DFT results

formula  symmetry  case  theory  result
TiNbN₂  P4/mmm  dilute Cl impurity  DFT (r2SCAN)  N-site substitutional solution enthalpy of Cl 1.12 eV; enthalpy of solution of Cl substituting for N at the solubility limit 3.12 eV; change in supercell volume on replacing one nitrogen atom with chlorine 11.8 Å3
Y₁₅Bi₁₆MoO₄₈  R3  -  DFT (r2SCAN)  E_form -2.46 eV per atom